When tetragonal GdCo$_{2}$Si$_{2}$ (space group I4/mmm) is calculated with r²SCAN, the largest spin moment within a sphere is 7.11 μB.

We ran r²SCAN on tetragonal La$_{5}$Zn$_{2}$Ge (space group I4/mcm) and found that its magnetisation is 0.032 T and its spin polarisation at Fermi level is -32 %.

When monoclinic CaCr$_{2}$O$_{6}$ (space group C2/m) is calculated with r2SCAN+U, the mean electron mass is 5.20 electron masses.

We ran r²SCAN on orthorhombic Sr$_{2}$MgPd$_{2}$ (space group Fdd2) and found that its quadrupole coupling size (Mg) is 9.20 MHz, its highest NQR line (Mg) is 2.75 MHz, its field gradient Vzz (Pd) is -10.4 ×10²¹ V/m², its field gradient's asymmetry (Pd) is 0.30, its quadrupole coupling size (Pd) is 166 MHz and its highest NQR line (Pd) is 49.0 MHz.